Computed values

DFT-r2SCAN run on Y3MnAu5 (space group R-3) finished: plasma frequency = 1.90 eV, rms Fermi velocity = 2.33 ×10⁵ m/s, resistivity times mean free path = 34.6 ×10⁻¹⁶ Ω m², lowest plasma frequency = 1.77 eV, highest plasma frequency = 2.14 eV, resistivity times mean free path along best axis = 29.2 ×10⁻¹⁶ Ω m²
DFT-r2SCAN run on CaCuZnGa2 (space group I-4m2) finished: plasma frequency = 6.57 eV, rms Fermi velocity = 8.81 ×10⁵ m/s, resistivity times mean free path = 10.4 ×10⁻¹⁶ Ω m², lowest plasma frequency = 6.27 eV, highest plasma frequency = 7.13 eV, resistivity times mean free path along best axis = 10.0 ×10⁻¹⁶ Ω m²
r²SCAN+rVV10 run on K8PaO6 (space group R-3) finished: plasma frequency = 1.46 eV, rms Fermi velocity = 4.33 ×10⁵ m/s, resistivity times mean free path = 99.5 ×10⁻¹⁶ Ω m², lowest plasma frequency = 0.07 eV, highest plasma frequency = 1.79 eV, resistivity times mean free path along best axis = 66.4 ×10⁻¹⁶ Ω m²
DFT-r2SCAN run on WMo8 (space group I4/mmm, tetragonal) finished: plasma frequency = 7.94 eV, rms Fermi velocity = 8.59 ×10⁵ m/s, resistivity times mean free path = 7.09 ×10⁻¹⁶ Ω m², lowest plasma frequency = 7.86 eV, highest plasma frequency = 8.12 eV, resistivity times mean free path along best axis = 6.84 ×10⁻¹⁶ Ω m²
DFT-r2SCAN run on TaCuGa (space group I4/mmm, tetragonal) finished: plasma frequency = 4.14 eV, rms Fermi velocity = 5.11 ×10⁵ m/s, resistivity times mean free path = 15.3 ×10⁻¹⁶ Ω m², lowest plasma frequency = 4.10 eV, highest plasma frequency = 4.16 eV, resistivity times mean free path along best axis = 14.8 ×10⁻¹⁶ Ω m²
DFT-r2SCAN run on LaYMg6 (space group P-6m2) finished: plasma frequency = 2.57 eV, rms Fermi velocity = 2.69 ×10⁵ m/s, resistivity times mean free path = 22.3 ×10⁻¹⁶ Ω m², lowest plasma frequency = 2.52 eV, highest plasma frequency = 2.60 eV, resistivity times mean free path along best axis = 22.0 ×10⁻¹⁶ Ω m²
DFT-r2SCAN run on ScZr2NiCu2In3 (space group Amm2, orthorhombic) finished: plasma frequency = 2.30 eV, rms Fermi velocity = 2.78 ×10⁵ m/s, resistivity times mean free path = 28.6 ×10⁻¹⁶ Ω m², lowest plasma frequency = 1.33 eV, highest plasma frequency = 3.36 eV, resistivity times mean free path along best axis = 14.1 ×10⁻¹⁶ Ω m²
DFT-r2SCAN run on LiMgPd4Sn2 (space group R-3m, rhombohedral) finished: plasma frequency = 7.00 eV, rms Fermi velocity = 9.28 ×10⁵ m/s, resistivity times mean free path = 9.73 ×10⁻¹⁶ Ω m², lowest plasma frequency = 6.64 eV, highest plasma frequency = 7.17 eV, resistivity times mean free path along best axis = 9.32 ×10⁻¹⁶ Ω m²
r²SCAN+rVV10 run on Sr2PtBiN (space group P4/mmm, tetragonal) finished: plasma frequency = 4.82 eV, rms Fermi velocity = 9.19 ×10⁵ m/s, resistivity times mean free path = 19.7 ×10⁻¹⁶ Ω m², lowest plasma frequency = 1.38 eV, highest plasma frequency = 8.11 eV, resistivity times mean free path along best axis = 7.05 ×10⁻¹⁶ Ω m²
DFT-r2SCAN run on V2RuIr (space group Immm, orthorhombic) finished: plasma frequency = 3.34 eV, rms Fermi velocity = 3.46 ×10⁵ m/s, resistivity times mean free path = 18.2 ×10⁻¹⁶ Ω m², lowest plasma frequency = 2.77 eV, highest plasma frequency = 4.05 eV, resistivity times mean free path along best axis = 13.3 ×10⁻¹⁶ Ω m²
DFT-r2SCAN run on ScZr2Al2 (space group P4/mbm, tetragonal) finished: plasma frequency = 3.42 eV, rms Fermi velocity = 2.91 ×10⁵ m/s, resistivity times mean free path = 14.0 ×10⁻¹⁶ Ω m², lowest plasma frequency = 2.20 eV, highest plasma frequency = 5.04 eV, resistivity times mean free path along best axis = 7.50 ×10⁻¹⁶ Ω m²
DFT-r2SCAN run on ordered Ta0.5Nb2.5Ir (space group P-4m2, tetragonal) finished: plasma frequency = 4.02 eV, rms Fermi velocity = 4.65 ×10⁵ m/s, resistivity times mean free path = 15.0 ×10⁻¹⁶ Ω m², lowest plasma frequency = 3.99 eV, highest plasma frequency = 4.04 eV, resistivity times mean free path along best axis = 14.7 ×10⁻¹⁶ Ω m²